DFT results

PBEsol run on B3N2P (space group C222), neutral vacant N site (site 1 of 3), 72-atom host supercell (remark: doubtful) finished: calculated widest gap in the density of states around EF = 0.360 eV
HSE06 run on (110)-oriented NaCl-type barium polonide surface, 7.5 Å thin film finished: electron affinity = 2.5 eV
HSE06 run on HfNbNiSi2 (space group C2/m) finished: D(E) averaged from about 0.2 eV below to about 0.2 eV above EF = 0.338 states/eV per atom
r²SCAN+D3(BJ)-ATM run on Ga8P3As5 (space group Cm) finished: calculated widest gap in the density of states around EF = 1.499 eV, calculated energy gap between occupied and unoccupied states = 1.499 eV
r²SCAN run on CaCo4In6 (space group I-42m), (100) surface, 9.9 Å film finished: mean nearest-neighbour distance = 2.569 Å, slab thickness between the outermost nuclei = 8.944 Å, separation of the closest pair of atoms = 2.283 Å
MS-B86bl run on P3SbY4 (space group Cmmm) finished: D(E) averaged from about 0.4 eV below to about 0.4 eV above EF = 0.121 states/eV per atom
EAM (force field) run on (100)-oriented Ta2TiW8 surface (space group C2/m), 15.6 Å thin film finished: surface formation energy = 2.7 J/m^2
PBEsol run on Cu8PbPt6Sn (space group P-1) finished: ΔEf = -0.1 eV/atom
r²SCAN run on CuSi4Ti4 (space group C2/m) finished: D(E) averaged from about 0.2 eV below to about 0.2 eV above EF = 0.460 states/eV per atom
MACE-MPA-0 (machine-learned potential) run on Sc3CoIn2 (space group P4/mmm) finished: Hill shear modulus = 37.63 GPa, VRH-averaged elastic modulus E = 96.75 GPa, single-crystal elastic constant C11 = 128.2 GPa, single-crystal elastic constant C12 = 32.98 GPa, single-crystal elastic constant C13 = 64.96 GPa, single-crystal elastic constant C33 = 94.69 GPa
r²SCAN run on (110)-oriented Ge4MnSe5 surface (space group I4), 12.3 Å thin film finished: electron affinity = 3.7 eV
r²SCAN run on Y8FeSb3Se4 (space group R-3m) finished: ΔEf = -1.4 eV/atom
HSE12s run on Hf5VNb2Co4 (space group I4/mmm) finished: net magnetization = 0.5 μB per atom
LDA run on (100)-oriented AgAlCd2S4 surface (space group I-42m), 14.3 Å thin film (remark: doubtful: it includes the strain energy of another functional's geometry) finished: surface formation energy = 0.8 J/m^2
r²SCAN run on CoRu3Y2 (space group R-3m), Y-site Hf, with 12.5% hafnium finished: a = 5.264 Å, unit-cell parameter c = 12.71 Å, mean dopant–neighbour distance over the 16 closest atoms = 3.065 Å, atomic volume change ΔΩ/Ω0 = -1.305 %
PBEsol run on Co3Ni2Pt4 (space group C2/m) finished: D(E) averaged from about 0.2 eV below to about 0.2 eV above EF = 1.133 states/eV per atom, electron spin polarization in an energy window around EF = -56.73 %, Hill shear modulus = 112.3 GPa, VRH-averaged elastic modulus E = 293.3 GPa, maximum local spin moment = 1.905 μ_B, isotropic Poisson ratio (VRH) = 0.306